Calculated properties

rock-salt barium sulfide by HSE06 → calculated minimum vertical gap between the valence and conduction bands 3.26 eV [expt.: smallest direct gap 3.94 eV (NaCl structure, 2 K, at X)]
gaspéite (nickel carbonate) by vdW-DF-cx → cell parameter a 4.591 Å, lattice parameter c 14.512 Å [expt.: a = 4.609, c = 14.737 Å (gaspeite)]